| Crystal | Space group | Method | Remark | ΔEad(COOH) − ΔEad(HCOO) from DFT with r²SCAN [eV] |
|---|---|---|---|---|
| CsAg2Te2 | P4/nmm | r2SCAN meta-GGA | +0.55 eV on another face | 0.07 |